PBE+D2 run on Zn5Se4Te in R3m, Al substituting for Zn (site 4 of 5), 20% Al finished: computed maximum bandgap in the neighbourhood of the Fermi energy = 0.223 eV, computed energy gap between occupied and unoccupied states = 0.000 eV
DFT-LDA run on SnSiO4 in Pmn21, no. 31 finished: enthalpy of formation = -2.33 eV/atom